Calculated properties

[DFT-r2SCAN] ZrTiIr in Imma, under biaxial strain of -0.5% in the (001) plane: density of states within about 0.2 eV of the Fermi level = 0.712 states/eV per atom, energy relative to the unstrained cell = 0.823 meV/atom, mean in-plane stress, positive in tension = -1.300 GPa
[DFT-r2SCAN] ordered In0.75Ga0.25P in R-3m, at 3 GPa (remark: doubtful): density of states within about 0.2 eV of the Fermi level = 0.445 states/eV per atom
[DFT (LDA)] Cl in I4/mmm: density of states within about 0.2 eV of the Fermi level = 0.393 states/eV per atom, mean Fermi velocity = 12.31 10⁵ m/s
[r²SCAN+SOC] Y5Cu4Al in P4/mmm, lattice parameters set to Sc5Cu4Al values: density of states within about 0.2 eV of the Fermi level = 0.459 states/eV per atom